Simulation summary

The (100) face of NbPt$_3$ in Pmmn (6.8 Å thick film) was studied in r2SCAN, where its DOS within ~0.2 eV of E$_F$ equals 0.422 states/eV per atom.